DFT-r2SCAN predicts that Cs4AuI2Cl in P2/m has an average distance from I to its 6 nearest neighbors of 3.850 angstrom.
DFT-HSE06 predicts that Cs6Au2I3Br in C2 has an average distance from I to its 6 nearest neighbors of 3.867 angstrom and an average distance from Br to its 6 nearest neighbors of 3.734 angstrom.
DFT-HSE06 gives KNaIn2IBr3 in Pm an average distance from I to its 6 nearest neighbors of 3.411 angstrom and an average distance from Br to its 6 nearest neighbors of 3.303 angstrom.